Relaxed structures from a DFT study of Ge on Al's site at the Sb core of the 30° Shockley partial in AlSb (F-43m)

They can include metastable forms and reference structures, such as a clean host or a free molecule. Learned potentials proposed many of the starting structures, and made any amorphous part.

The defect in the dipole's cell (Al287GeSb288, charge -1), relaxed in r2SCAN:
576
Lattice="23.3494 -21.4254 1.0394 22.1577 21.4254 -0.9375 0 0 17.4789" pbc="T T T"
Sb 13.616 10.244 -0.4
Sb 28.798 10.222 -0.254
Al 16.158 11.126 -0.266
Al 31.304 11.134 -0.344
Sb 18.737 6.676 -0.215
Sb 26.32 6.664 -0.188
Al 21.266 7.557 -0.182
Al 28.834 7.551 -0.249
Sb 21.236 10.232 -0.197
Al 23.761 11.119 -0.194
Sb 16.182 13.808 -0.24
Sb 23.76 13.795 -0.155
Al 18.721 14.692 -0.164
Al 26.282 14.684 -0.191
Al 18.808 4.002 -0.143
Sb 18.779 17.369 -0.073
Sb 26.303 17.361 -0.106
Al 16.555 0.443 0.038
Al 21.314 18.275 -0.048
Sb 14.087 -0.498 0.123
Al 29.273 -3.125 0.249
Al 14.142 -3.18 0.276
Sb 31.916 -7.568 0.424
Sb 34.466 -3.913 0.411
Al 11.69 -6.861 0.47
Al 34.447 -6.618 0.522
Sb 11.703 -4.228 0.47
Sb 9.144 -7.64 0.626
Al 6.66 -3.172 0.774
Al 37.027 -3.066 0.903
Sb 6.687 -0.456 0.956
Al 4.223 0.484 1.07
Sb 44.855 -0.468 1.155
Al 42.371 0.449 1.221
Sb 4.598 3.135 1.335
Sb 37.196 -0.405 1.357
Al 7.17 3.972 1.436
Sb 7.25 6.655 1.536
Al 37.583 4.083 1.608
Sb 37.623 6.746 1.645
Al 9.799 7.528 1.718
Sb 12.449 3.072 1.834
Sb 35.076 3.258 1.801
Al 32.592 7.617 1.794
Sb 32.575 10.274 1.818
Al 12.347 11.162 1.762
Sb 14.918 6.672 1.869
Sb 30.101 6.674 1.929
Sb 17.432 10.239 1.931
Al 27.537 11.107 1.94
Al 14.985 3.993 1.957
Al 30.165 3.998 1.996
Sb 22.538 6.667 2.009
Al 17.454 7.561 1.957
Al 25.057 7.552 1.998
Sb 25.019 10.223 1.986
Al 19.966 11.122 1.986
Sb 19.975 13.798 2.023
Sb 27.523 13.774 1.976
Al 22.503 14.687 2.039
Sb 10.42 -0.715 2.105
Sb 32.743 -0.458 2.113
Sb 20.093 3.11 2.06
Sb 27.66 3.101 2.063
Al 22.612 3.994 2.073
Sb 22.542 17.361 2.127
Al 25.063 18.263 2.101
Sb 17.786 -0.462 2.242
Sb 25.306 -0.467 2.215
Al 20.276 0.441 2.216
Al 27.816 0.428 2.176
Al 12.825 0.453 2.266
Sb 20.4 -18.298 2.394
Al 22.923 -17.395 2.367
Sb 22.997 -14.719 2.444
Al 22.995 -6.695 2.444
Sb 22.933 -4.021 2.367
Al 17.895 -3.134 2.376
Al 25.455 -3.138 2.376
Al 17.978 -13.805 2.497
Al 25.53 -13.836 2.468
Sb 25.554 -11.158 2.49
Sb 17.98 -11.135 2.521
Al 20.498 -10.252 2.477
Sb 20.474 -7.579 2.455
Sb 28.08 -7.607 2.511
Al 15.437 -6.72 2.519
Sb 15.4 -4.05 2.459
Sb 30.567 -4.02 2.477
Al 33.092 -3.082 2.527
Al 12.951 -10.316 2.639
Al 28.093 -10.291 2.56
Al 30.609 -6.699 2.584
Al 10.402 -3.357 2.63
Al 35.057 0.718 2.61
Sb 33.17 -11.196 2.698
Sb 12.948 -7.667 2.651
Sb 35.717 -7.564 2.739
Al 7.88 -6.777 2.829
Sb 7.879 -4.121 2.904
Al 38.265 -6.706 2.975
Sb 38.322 -4.026 3.064
Ge 8.114 0.338 3.106
Al 40.883 -3.147 3.163
Sb 3.005 -0.483 3.21
Al 0.539 0.456 3.283
Sb 41.143 -0.477 3.396
Al 38.649 0.399 3.499
Sb 8.508 3 3.593
Sb 38.803 3.101 3.744
Sb 11.072 6.575 3.927
Al 36.371 7.619 3.853
Al 11.121 3.857 3.992
Al 33.874 4.18 3.997
Sb 33.834 6.819 3.987
Al 13.61 7.533 4.032
Sb 13.612 10.232 3.97
Al 31.313 11.141 4.024
Al 28.84 7.564 4.119
Sb 28.803 10.234 4.115
Al 16.153 11.127 4.106
Sb 16.173 13.812 4.134
Sb 16.285 3.111 4.176
Sb 31.432 3.104 4.169
Al 18.81 4.002 4.227
Al 26.393 3.993 4.242
Sb 18.74 6.676 4.154
Sb 26.326 6.667 4.181
Al 21.268 7.557 4.188
Sb 21.237 10.231 4.171
Al 23.761 11.118 4.175
Sb 23.763 13.791 4.211
Al 18.714 14.693 4.212
Al 26.282 14.685 4.175
Sb 26.319 17.353 4.246
Al 31.523 0.408 4.322
Sb 23.883 3.102 4.27
Sb 18.769 17.37 4.311
Al 21.306 18.274 4.331
Sb 21.536 -0.457 4.414
Sb 29.024 -0.467 4.406
Al 16.499 0.444 4.391
Al 24.041 0.431 4.392
Sb 24.172 -18.297 4.545
Al 21.662 -3.129 4.542
Sb 14.016 -0.473 4.479
Al 19.147 -17.4 4.595
Al 26.721 -17.406 4.589
Al 21.737 -13.827 4.636
Sb 24.263 -7.588 4.64
Al 19.21 -6.691 4.641
Sb 19.152 -4.019 4.572
Sb 26.734 -4.034 4.585
Al 14.116 -3.15 4.621
Al 29.259 -3.13 4.627
Sb 19.217 -14.72 4.668
Sb 26.793 -14.73 4.658
Sb 21.754 -11.149 4.662
Al 16.723 -10.251 4.718
Al 24.28 -10.264 4.667
Sb 16.699 -7.583 4.705
Al 26.793 -6.709 4.674
Al 29.354 -13.903 4.778
Sb 14.214 -11.15 4.818
Sb 29.377 -11.202 4.758
Sb 31.919 -7.574 4.792
Al 11.666 -6.772 4.823
Sb 11.652 -4.119 4.827
Sb 34.483 -3.915 4.776
Al 31.905 -10.272 4.859
Al 34.452 -6.623 4.888
Sb 9.142 -7.622 5
Al 6.661 -3.124 5.086
Al 35.115 0.718 5.226
Al 37.065 -3.103 5.253
Al 4.425 0.389 5.311
Sb 6.948 -0.483 5.375
Sb 44.813 -0.469 5.562
Al 42.319 0.445 5.637
Sb 37.427 -0.476 5.71
Sb 4.651 3.061 5.702
Al 7.259 3.775 5.891
Al 37.609 4.084 5.949
Sb 7.292 6.524 5.91
Sb 37.632 6.746 6.017
Sb 35.119 3.235 6.126
Al 9.805 7.511 6.083
Al 12.345 11.16 6.129
Sb 12.459 3.034 6.241
Sb 14.923 6.673 6.239
Al 32.586 7.636 6.198
Sb 32.572 10.293 6.204
Sb 10.253 -0.571 6.298
Al 14.97 3.99 6.327
Al 30.155 4.008 6.334
Sb 30.096 6.684 6.299
Al 17.456 7.563 6.324
Sb 17.439 10.241 6.298
Al 27.542 11.121 6.31
Sb 27.533 13.79 6.344
Sb 20.092 3.113 6.433
Sb 27.652 3.104 6.433
Al 22.612 3.996 6.445
Sb 22.54 6.67 6.379
Al 25.06 7.556 6.366
Sb 25.024 10.229 6.355
Al 19.972 11.124 6.354
Sb 19.987 13.8 6.389
Al 22.515 14.693 6.405
Sb 32.962 -0.397 6.465
Sb 22.57 17.368 6.49
Al 25.097 18.275 6.457
Sb 25.276 -0.469 6.606
Sb 17.754 -0.45 6.6
Al 12.677 0.358 6.637
Al 20.255 0.443 6.579
Al 27.774 0.431 6.576
Al 22.916 -17.398 6.738
Sb 22.927 -4.021 6.744
Al 17.873 -3.122 6.744
Sb 20.389 -18.3 6.766
Sb 22.994 -14.72 6.814
Al 25.524 -13.829 6.835
Sb 20.471 -7.576 6.832
Al 22.991 -6.694 6.818
Sb 15.372 -4.02 6.82
Sb 30.593 -3.998 6.84
Al 25.448 -3.139 6.75
Al 17.983 -13.801 6.867
Sb 25.555 -11.15 6.855
Sb 17.981 -11.131 6.897
Al 28.094 -10.275 6.913
Al 20.498 -10.249 6.851
Sb 28.09 -7.591 6.871
Al 15.423 -6.693 6.887
Al 30.622 -6.683 6.949
Al 33.124 -3.047 6.884
Al 12.94 -10.274 7.009
Sb 12.923 -7.615 7.006
Al 10.379 -3.116 6.976
Sb 33.17 -11.21 7.061
Sb 35.712 -7.566 7.11
Al 7.878 -6.709 7.197
Sb 7.883 -4.051 7.256
Al 38.259 -6.702 7.356
Sb 38.305 -4.02 7.461
Al 40.866 -3.138 7.546
Sb 3.135 -0.469 7.51
Al 0.642 0.445 7.611
Sb 41.054 -0.46 7.817
Al 38.551 0.474 7.958
Sb 8.628 2.997 8.142
Sb 38.789 3.148 8.128
Al 36.368 7.622 8.22
Al 33.872 4.06 8.34
Sb 11.116 6.653 8.3
Sb 33.859 6.732 8.344
Sb 13.631 10.265 8.339
Al 11.136 3.965 8.355
Al 13.641 7.576 8.4
Al 31.303 11.171 8.392
Al 9.04 0.312 8.476
Sb 16.281 3.117 8.547
Sb 31.397 3.132 8.526
Sb 18.74 6.681 8.525
Al 28.835 7.564 8.492
Sb 21.24 10.236 8.542
Sb 28.803 10.237 8.485
Al 16.17 11.14 8.473
Al 23.765 11.124 8.545
Sb 16.192 13.819 8.5
Al 26.287 14.694 8.542
Al 31.609 0.469 8.608
Sb 23.881 3.103 8.643
Al 18.804 4.006 8.598
Al 26.394 3.997 8.615
Sb 26.322 6.67 8.553
Al 21.268 7.561 8.558
Sb 23.767 13.799 8.582
Al 18.731 14.7 8.576
Sb 26.319 17.365 8.624
Sb 29.102 -0.457 8.739
Sb 18.796 17.375 8.668
Al 21.335 18.28 8.693
Sb 14.002 -0.462 8.84
Sb 21.496 -0.455 8.793
Al 16.482 0.449 8.769
Al 24.006 0.43 8.774
Sb 24.19 -18.302 8.899
Al 26.735 -17.411 8.914
Sb 19.131 -4.012 8.943
Al 21.645 -3.127 8.914
Al 19.151 -17.396 8.971
Sb 19.219 -14.717 9.039
Sb 26.801 -14.732 9.006
Al 21.739 -13.826 9.006
Sb 21.76 -11.148 9.03
Al 24.285 -10.261 9.034
Sb 24.271 -7.585 9.007
Al 19.196 -6.686 9.013
Al 26.801 -6.703 9.037
Sb 26.746 -4.026 8.95
Al 14.102 -3.129 9.004
Al 29.273 -3.124 8.988
Al 29.356 -13.885 9.084
Sb 29.377 -11.189 9.098
Al 16.711 -10.245 9.088
Sb 16.68 -7.573 9.074
Sb 11.622 -4.065 9.145
Sb 34.467 -3.916 9.149
Sb 14.196 -11.133 9.188
Al 31.908 -10.273 9.219
Sb 31.917 -7.574 9.159
Al 11.652 -6.72 9.189
Al 34.448 -6.621 9.259
Sb 9.137 -7.597 9.358
Al 6.671 -3.142 9.494
Al 37.028 -3.068 9.643
Sb 6.786 -0.467 9.725
Al 4.337 0.486 9.722
Sb 44.903 -0.466 9.898
Al 42.406 0.444 9.964
Sb 37.196 -0.408 10.1
Sb 4.659 3.143 10.061
Al 7.242 4.003 10.195
Al 37.584 4.081 10.348
Sb 7.264 6.684 10.263
Sb 37.626 6.744 10.385
Al 9.814 7.548 10.448
Sb 35.077 3.258 10.539
Al 32.593 7.632 10.531
Al 12.355 11.173 10.501
Sb 12.469 3.1 10.599
Sb 14.93 6.692 10.613
Sb 32.572 10.294 10.551
Al 14.988 4.014 10.705
Al 30.166 4.005 10.735
Sb 30.103 6.682 10.667
Al 17.463 7.573 10.698
Al 25.057 7.557 10.738
Sb 25.023 10.23 10.726
Sb 17.443 10.251 10.671
Al 19.976 11.132 10.726
Al 27.541 11.122 10.679
Sb 27.532 13.793 10.713
Sb 10.288 -0.489 10.838
Sb 32.745 -0.458 10.849
Sb 20.083 3.111 10.804
Sb 27.662 3.104 10.802
Al 22.605 3.994 10.816
Sb 22.536 6.668 10.751
Sb 19.989 13.81 10.763
Al 22.518 14.701 10.777
Al 25.101 18.289 10.832
Al 27.817 0.431 10.914
Sb 22.573 17.378 10.869
Sb 25.308 -0.466 10.953
Sb 17.705 -0.446 10.998
Al 20.219 0.44 10.966
Al 12.73 0.456 10.995
Sb 20.409 -18.301 11.128
Al 22.933 -17.401 11.094
Sb 22.932 -4.02 11.106
Al 17.858 -3.118 11.12
Al 25.455 -3.138 11.114
Sb 23.004 -14.724 11.177
Al 17.979 -13.803 11.236
Al 25.535 -13.836 11.192
Sb 25.557 -11.158 11.219
Al 20.5 -10.25 11.216
Sb 20.474 -7.577 11.193
Sb 28.082 -7.601 11.235
Al 22.995 -6.694 11.182
Sb 15.352 -4.013 11.199
Sb 30.569 -4.02 11.213
Sb 17.982 -11.133 11.259
Al 28.093 -10.283 11.269
Al 15.41 -6.685 11.262
Al 30.611 -6.698 11.317
Al 10.348 -3.123 11.301
Al 33.094 -3.082 11.265
Al 35.057 0.719 11.348
Sb 33.178 -11.18 11.435
Al 12.927 -10.237 11.381
Sb 12.895 -7.564 11.387
Sb 35.722 -7.555 11.478
Al 7.886 -6.737 11.57
Sb 7.887 -4.078 11.64
Al 38.272 -6.7 11.715
Sb 38.329 -4.021 11.804
Al 40.892 -3.145 11.901
Sb 3.128 -0.45 11.928
Al 0.624 0.449 12.018
Al 8.082 0.444 11.958
Sb 41.156 -0.475 12.131
Al 38.659 0.397 12.235
Sb 8.482 3.087 12.4
Sb 38.809 3.099 12.479
Al 36.368 7.631 12.58
Al 11.071 3.905 12.705
Al 33.875 4.183 12.733
Sb 11.082 6.613 12.67
Sb 33.835 6.823 12.72
Sb 13.62 10.248 12.712
Al 13.616 7.551 12.771
Al 16.159 11.136 12.845
Al 31.317 11.147 12.762
Sb 16.272 3.111 12.924
Sb 31.434 3.106 12.905
Sb 18.736 6.674 12.897
Sb 26.328 6.669 12.92
Al 21.265 7.558 12.93
Al 28.841 7.569 12.857
Sb 21.239 10.234 12.912
Sb 28.806 10.241 12.853
Al 23.764 11.123 12.915
Sb 16.18 13.82 12.875
Al 26.291 14.694 12.915
Sb 23.883 3.101 13.008
Al 18.802 3.998 12.974
Al 26.394 3.994 12.98
Sb 23.77 13.8 12.952
Al 18.721 14.699 12.951
Sb 26.331 17.372 12.999
Sb 21.527 -0.458 13.141
Sb 29.029 -0.467 13.141
Al 24.035 0.429 13.126
Al 31.527 0.408 13.059
Sb 18.778 17.376 13.05
Al 21.318 18.28 13.067
Al 16.403 0.442 13.169
Sb 24.183 -18.296 13.273
Al 19.153 -17.403 13.328
Al 26.724 -17.395 13.285
Sb 19.143 -4.017 13.3
Sb 26.739 -4.037 13.32
Al 21.656 -3.13 13.278
Sb 13.876 -0.458 13.274
Sb 19.223 -14.723 13.402
Sb 26.796 -14.717 13.383
Al 21.743 -13.83 13.368
Sb 21.76 -11.152 13.396
Al 24.286 -10.266 13.4
Sb 16.692 -7.577 13.43
Sb 24.267 -7.59 13.374
Al 19.206 -6.689 13.375
Al 26.798 -6.713 13.407
Al 14.081 -3.127 13.384
Al 29.262 -3.131 13.364
Al 29.336 -13.829 13.467
Sb 14.208 -11.134 13.532
Sb 29.369 -11.147 13.478
Al 16.721 -10.246 13.451
Sb 31.922 -7.561 13.53
Sb 34.485 -3.909 13.514
Al 31.909 -10.255 13.592
Al 11.621 -6.65 13.577
Al 34.456 -6.614 13.627
Sb 11.558 -3.952 13.559
Sb 9.138 -7.613 13.736
Al 6.697 -3.165 13.875
Al 37.067 -3.099 13.991
Al 35.114 0.72 13.962
Sb 6.881 -0.489 14.127
Al 4.393 0.461 14.137
Sb 44.843 -0.462 14.284
Sb 37.427 -0.473 14.444
Al 42.34 0.446 14.366
Sb 4.632 3.132 14.436
Al 7.185 4.024 14.54
Sb 7.25 6.699 14.628
Al 37.611 4.084 14.68
Sb 37.634 6.746 14.74
Al 9.803 7.549 14.814
Sb 35.121 3.237 14.862
Al 32.588 7.629 14.934
Sb 32.574 10.286 14.937
Al 12.35 11.172 14.87
Sb 12.403 3.042 14.969
Sb 14.906 6.658 14.983
Sb 30.097 6.681 15.036
Sb 17.432 10.233 15.038
Al 14.95 3.972 15.072
Al 30.156 4.005 15.071
Sb 22.538 6.666 15.119
Al 17.445 7.553 15.066
Al 25.058 7.552 15.105
Sb 25.02 10.224 15.095
Al 19.967 11.119 15.094
Al 27.538 11.109 15.051
Sb 19.984 13.797 15.129
Sb 27.522 13.778 15.089
Al 22.513 14.692 15.145
Sb 32.964 -0.395 15.205
Sb 20.094 3.109 15.172
Sb 27.653 3.102 15.17
Al 22.613 3.993 15.184
Sb 22.565 17.369 15.233
Al 25.089 18.278 15.203
Sb 17.754 -0.459 15.321
Sb 25.282 -0.474 15.334
Al 20.257 0.438 15.308
Al 27.778 0.428 15.31
Sb 20.393 -18.299 15.502
Al 22.919 -17.397 15.467
Sb 22.997 -14.719 15.55
Sb 15.372 -4.035 15.547
Sb 22.931 -4.026 15.475
Al 17.875 -3.131 15.478
Al 25.452 -3.145 15.486
Al 12.649 0.413 15.521
Al 17.987 -13.804 15.599
Al 25.527 -13.825 15.566
Sb 17.985 -11.135 15.625
Sb 25.556 -11.147 15.593
Al 20.503 -10.253 15.584
Sb 20.475 -7.581 15.561
Sb 28.089 -7.584 15.613
Al 15.426 -6.707 15.62
Al 22.996 -6.699 15.552
Sb 30.594 -3.995 15.58
Al 33.125 -3.045 15.623
Al 12.938 -10.276 15.725
Al 28.092 -10.265 15.654
Sb 12.919 -7.612 15.704
Al 30.623 -6.679 15.689
Sb 33.174 -11.18 15.803
Sb 35.715 -7.556 15.85
Al 7.877 -6.77 15.948
Al 10.374 -3.26 15.89
Sb 7.87 -4.111 16.041
Al 38.262 -6.698 16.095
Sb 38.305 -4.016 16.199
Al 40.864 -3.134 16.281
Sb 3.103 -0.461 16.289
Al 8.014 0.498 16.349
Al 0.61 0.453 16.368
Sb 41.051 -0.456 16.541
Sb 10.367 -0.663 16.582
Al 38.548 0.478 16.689
Sb 8.467 3.12 16.736
Sb 38.789 3.153 16.864
Al 36.371 7.608 16.945
Sb 11.074 6.623 17.038
Al 11.065 3.924 17.078
Al 33.872 4.055 17.078
Sb 33.859 6.726 17.081
Al 13.613 7.549 17.141
Al 31.608 0.467 17.348
Sb 16.283 3.104 17.282
Sb 31.396 3.13 17.265
Sb 23.885 3.098 17.38
Al 26.396 3.992 17.352
Sb 21.516 -0.462 17.513
Sb 29.1 -0.458 17.478
Al 24.021 0.426 17.503
Sb 24.169 -18.295 17.644
Al 21.656 -3.133 17.646
Al 19.152 -17.394 17.708
Al 26.704 -17.392 17.659
Al 21.74 -13.826 17.744
Sb 24.27 -7.587 17.747
Al 19.205 -6.697 17.744
Sb 19.145 -4.024 17.668
Sb 26.746 -4.029 17.692
Sb 19.219 -14.715 17.776
Sb 26.789 -14.717 17.754
Sb 21.76 -11.148 17.769
Al 16.717 -10.261 17.819
Al 24.287 -10.263 17.777
Sb 16.692 -7.591 17.8
Al 26.802 -6.708 17.785
Al 29.333 -13.847 17.852
Sb 14.202 -11.151 17.9
Sb 29.367 -11.162 17.857
Al 31.906 -10.265 17.966
